Simulation summary

CaAuLiGe2 in I-4m2 by HISS+SOC → DOS within ~0.2 eV of EF 0.253 states/eV per atom